Crystal & Space group & Case & Functional & Remark & Result \\
\hline
Mo2 Nb2 Ta1 W6 & Cm & -2% (100) biaxial strain & r2SCAN & - & maximum distance from Mo to its first-shell neighbors 2.802 angstrom; relative change in the (100) interplanar spacing 1.738 % \\
Hf4TiMo & Amm2 & - & r2SCAN & - & maximum distance from Mo to its first-shell neighbors 2.943 angstrom \\
Co2 Fe9 Mo3 & Amm2 & - & r2SCAN & doubtful & maximum distance from Mo to its first-shell neighbors 2.937 angstrom \\
Mo3 S4 Se2 & Cm & +3% (001) biaxial strain & HSE06+D3 & - & maximum distance from Mo to its first-shell neighbors 2.518 angstrom; relative change in the (001) interplanar spacing -2.822 % \\
Mo6 Ta2 W1 & C2/m & +2% [001] uniaxial strain & r2SCAN & - & maximum distance from Mo to its first-shell neighbors 2.813 angstrom; average transverse strain -0.587 % \\
NbV3Mo2Si2 & Pmm2 & +1.5% uniaxial strain along [010] & r2SCAN & - & maximum distance from Mo to its first-shell neighbors 2.948 angstrom; average transverse strain -0.339 % \\
Mo1 Nb1 Se6 W1 & Cm & at a pressure of 3 GPa & r²SCAN+D3(BJ) & - & maximum distance from Mo to its first-shell neighbors 2.532 angstrom; relative volume change -5.389 % \\
MoCoGe & Pnma & at 6 GPa & r2SCAN & - & maximum distance from Mo to its first-shell neighbors 2.834 angstrom; relative volume change -2.416 % \\
Mo1 O8 V2 & Cmm2 & -1.5% [100] uniaxial strain & r2SCAN & - & maximum distance from Mo to its first-shell neighbors 1.904 angstrom; average transverse strain 0.674 % \\
MoIr2Co & Ama2 & - & r2SCAN & - & maximum distance from Mo to its first-shell neighbors 2.775 angstrom \\
NbW2Mo3Co7 & R3m & -3.6% biaxial strain in the (0001) plane & r2SCAN & doubtful: two programs disagree under PBEsol & maximum distance from Mo to its first-shell neighbors 3.046 angstrom \\
Mo3 Ta4 & C2/m & -1% (001) biaxial strain & r2SCAN & - & maximum distance from Mo to its first-shell neighbors 2.810 angstrom; relative change in the (001) interplanar spacing 0.999 % \\
D0a MoNi3 & - & +0.8% (001) biaxial strain & r2SCAN & - & maximum distance from Mo to its first-shell neighbors 2.584 angstrom; relative change in the (001) interplanar spacing -0.653 % \\
Mo2 Re2 Ta1 Ti1 & Imm2 & at a pressure of 20 GPa & r2SCAN & - & maximum distance from Mo to its first-shell neighbors 2.543 angstrom; relative volume change -6.460 % \\
MoRh2Pt & Pmm2 & - & r2SCAN & - & maximum distance from Mo to its first-shell neighbors 2.789 angstrom \\
Mo2 S8 Ti1 W1 & Imm2 & +1.6% [001] uniaxial strain & r²SCAN+D3(BJ) & - & maximum distance from Mo to its first-shell neighbors 2.428 angstrom; average transverse strain -0.294 % \\
β-MgMoO4 & C2/m & +1.5% [100] uniaxial strain & HSE06 & - & maximum distance from Mo to its first-shell neighbors 1.840 angstrom; average transverse strain -0.456 % \\
Mo1 Pt2 Se5 Te1 & Cm & +0.75% [010] uniaxial strain & r²SCAN+rVV10 & - & maximum distance from Mo to its first-shell neighbors 3.067 angstrom; average transverse strain -0.217 % \\